First-principles data

crystal, space group, system, functional, remark, result
In2Ag3Au4, C2/m, "(100)-oriented surface, 8.8 Å film", PBEsol+D3, -, WF 4.32 eV
VBaO2H, P4/mmm, -, r2SCAN+D3(BJ)-ATM, -, electronic DOS in a window of about ±0.4 eV centered on the Fermi energy 0.267 states/eV per atom; spin polarization near EF 99.85 %; largest atomic spin magnetic moment 1.574 Bohr magnetons
Sn3In3Sr2BaH3, R3, -, RPA@r2SCAN, -, formation energy from the elements -0.46 eV atom⁻¹
Rb2TeCl4I2, I4/m, -, DSH, -, calculated band gap 3.39 eV
Cd5STe4, I-4m2, "point defect I_S, 1 in 5", HSE06 hybrid DFT, -, calculated largest energy gap near the Fermi level 1.349 eV; calculated occupied-unoccupied gap 0.000 eV
Sn4HfS9Se, Cm, "2D slab, 1 layer", SG4, -, E_vac − E_CBM 5.50 eV
SnCd2S2Se, P3m1, "neutral point defect V_Sn, 24-atom cell, from the pure elements", DFT-LDA, doubtful: it includes the strain energy of another functional's geometry, formation energy 1.54 eV
MoNb, Pm-3m, -, DFT (PBEsol), without LO-TO splitting, highest-frequency Γ mode without LO–TO splitting 258 cm^-1
Al5AgCo4, P4/mmm, "(110)-oriented surface, 4.0 Å film", r2SCAN meta-GGA, -, ⟨dNN⟩ 2.464 angstrom; distance between the top and bottom atomic planes of the slab 2.111 angstrom; shortest interatomic contact 2.398 angstrom
ZrSeTe, -, "neutral point defect V_Te in a sheet, 36-atom cell, from the pure elements", HSE06 hybrid DFT, doubtful: it includes the strain energy of another functional's geometry, formation energy 2.42 eV
Sc5SiSe2S3, C2/m, -, MACE-MPA-0 (machine-learned potential), -, "Voigt–Reuss–Hill shear modulus 49.15 GPa; Young's modulus E in the Hill approximation 118.1 GPa; maximum zone-centre phonon frequency ω_max of the modelled cell 364.3 cm^-1; ΔE_mix vs. C2/m Sc5SiSe5 and C2/m Sc5SiS5 12.09 meV/atom; ν_VRH 0.202; speed of sound (longitudinal, polycrystalline) 5.958 km s⁻¹"
ZnZr4Hf, P4/mmm, -, r2SCAN+SOC, -, formation energy from the elements -0.07 eV atom⁻¹